Simulation summary

Compound & Symmetry & Case & Functional & Remark & Result \\
\hline
Br4 Ca1 Cd1 & P2/m & atomically thin sheet, 2 layers & r2SCAN+D3(BJ)-ATM & - & valence band maximum below the vacuum level 7.7 eV \\
Pt4NiPdSi3 & Pm & - & DFT (PBE) & - & E$_{f}$ -0.6 eV per atom \\
ordered Al$_{0.5}$Ga$_{0.5}$P$_{0.5}$As$_{0.25}$Sb$_{0.25}$ & Cm & (010) surface, 4.0 Å film & HSE06@PBE & - & computed electronic band gap 2.4 eV \\
Hf & P6/mmm & - & DFT (LDA) & - & mean density of states in a window of roughly ±0.2 eV centred on E$_{F}$ 0.802 states/eV per atom; average v$_{F}$ 3.794 10⁵ m/s \\
MoGeSi & I4mm & (110) surface, 4.6 Å film & PET-OMat-S (machine-learned potential) & - & surface energy 1.7 J/m2 \\
Cs2 Ge1 I6 & Fm-3m & - & DFT (PBEsol) & - & mean atomic volume 40 Å³ per atom \\
ScZnAlO4 & R3m & (11-20) surface, 4.8 Å film & DFT (PBEsol) & - & computed electronic band gap 2.9 eV \\
PbSn3O4 & P4mm & sheet, 2 layers & DFT (LDA) & doubtful & EA 2.7 eV \\
ordered Al$_{0.6}$In$_{0.2}$Ga$_{0.2}$As & Pm & - & hybrid DFT (HSE06) & - & computed electronic band gap 1.7 eV \\
Se1 Te1 W1 & - & atomically thin sheet & DFT (PBE) & doubtful & EA 3.2 eV \\
Cu1 Pt1 & P4mm & (110) surface, 7.7 Å film & DFT (PBE) & - & workfunction 5.2 eV \\
ordered Sc$_{0.5}$Al$_{0.5}$N & P3m1 & (11-20) surface, 8.3 Å film & DFT (LDA) & doubtful: it includes the strain energy of another functional's geometry & surface energy 1.7 J/m2 \\